Computed values

| formula | symmetry | system | theory | remark | result |
|---|---|---|---|---|---|
| amorphous In-Ga-Zn oxide (In:Ga:Zn = 5:1:3) | - | O atom (bonded to 2 In, 1 Ga and 1 Zn at 1.96 to 2.53 Å), defect-free, quenched sample 4 | r2SCAN meta-GGA | such values missed their lab check; a learned potential made the glass; the sign means little, as η is near 1 | ¹⁷O NMR quadrupolar coupling parameter C_Q 2.69 MHz; EFG tensor asymmetry 0.95 |
| ZrAl | Cmcm | off-center Cl on Al's site | r2SCAN meta-GGA | not checked against measurements | formation energy relative to the most stable Cl site in the extreme Zr-rich limit, where a native defect has zero formation energy 0.00 eV; formation energy relative to the most stable Cl site in the extreme Al-rich limit, where a native defect has zero formation energy 0.00 eV; ΔE$_f$ relative to the most stable Cl site (midpoint chemical potentials) 0.00 eV |
| layered hexagonal Al$_{0.67}$Sc$_{0.33}$N (layers constrained to be planar) doped with 18.8% Be on the cation sublattice and charge-compensated by 6.25% vacancies on the N sublattice | - | 0 GPa, Al$_{23}$Sc$_{16}$Be$_9$N$_{45}$ quasirandom supercell, single configuration | HSE06 on r2SCAN+rVV10 geometries | not checked against measurements | valence-band maximum relative to that of the wurtzite phase, aligned at the anions 0.65 eV; ΔE$_c$ relative to wurtzite (anion-aligned) 0.26 eV |
| low-density amorphous InGaZnO$_4$ (5.53 g/cm³) | - | In atom (neighbours O at 2.08, 2.13, 2.14, 2.41 and 2.58 Å; nearest metal Ga at 3.10 Å; 1.93 Å from the defect) with the most spin in its sphere at an O vacancy holding one H (charge 0; as H on metal; the missing O was bonded to 3 In and 1 Ga; nearest metals In at 1.9 Å, Zn at 2.1 Å, In at 2.3 Å, Ga at 3.0 Å and Ga at 3.5 Å) | HSE06 on r2SCAN geometries | a learned potential made the glass; this form is never the stable one in HSE06 | spin-up minus spin-down s-electron count in the atomic PAW sphere 0.147 electrons; p component of the local spin magnetization in the PAW sphere 0.064 electrons; spin-up minus spin-down d occupation in the atom's PAW sphere 0.005 electrons |